Calculated properties

Compound & Symmetry & Theory & Cell length a [Å] & Length of lattice vector b [Å] & Length of lattice vector c [Å] & Density ρ [g/cc] & Mean NN distance [Å] & Angle between the a and c axes of the conventional cell [deg] \\
\hline
MgLu$_{2}$TiO$_{6}$ & P2$_{1}$/c, no. 14 & HSE06 & 5.216 & 5.532 & 9.183 & 7.848 & 2.007 & 124.2 \\